Simulation summary

Crystal  Symmetry  Method  Formation energy [eV atom⁻¹]
TbMn2  Cmcm, no. 63  r2SCAN meta-GGA  -0.08
Rh5Zn  P4/mmm  r2SCAN meta-GGA  -0.10
CsHgBr  Fmmm, no. 69  r²SCAN+rVV10  -1.22
BaAgSb2  P4/nmm, no. 129  r²SCAN+rVV10  -0.62
LaScIr4  F-43m  r2SCAN meta-GGA  -0.72
Rb3Pr2BiS6  C2/m  r²SCAN+rVV10  -1.73
Rb2Tl3InCl6  C2/m  r²SCAN+rVV10  -1.50
Ba3AlSn3  C2/m  r2SCAN meta-GGA  -0.70
Ca2Au3Ga4Sn  P-4m2, no. 115  r2SCAN meta-GGA  -0.55
CrPd6Sb  P4/mmm, no. 123  r2SCAN meta-GGA  -0.27
Sr2H3F  Pmc21, no. 26  r2SCAN meta-GGA  -1.53
RbCo2SnCl8  R-3  r²SCAN+U+rVV10  -1.21
TlPbO2Br  P21/m  r²SCAN+rVV10  -0.98
Hf3Mn2Ru  Cmmm, no. 65  r2SCAN meta-GGA  -0.29
Chevrel-phase ErMo6Se8  -  r2SCAN meta-GGA  -0.83
Ba3Ag2Sn9  Immm, no. 71  r2SCAN meta-GGA  -0.36
K2YbI4  I4/mmm, no. 139  r²SCAN+rVV10  -1.63
Ir2O2F3  C2/c  r2SCAN meta-GGA  -1.29
RbK2ZrF7  Cm, no. 8  r2SCAN meta-GGA  -3.56
Li4Ca3Ge2N6  C2/m, no. 12  r2SCAN meta-GGA  -0.80
Ca3RhSn3  C2/m  r2SCAN meta-GGA  -0.75
TlPuO2(CO3)  P63/mmc  r²SCAN+U  -2.20
YAuSe2  Pc  r2SCAN meta-GGA  -1.30
UTiO5  C2/c, no. 15  r2SCAN meta-GGA  -3.29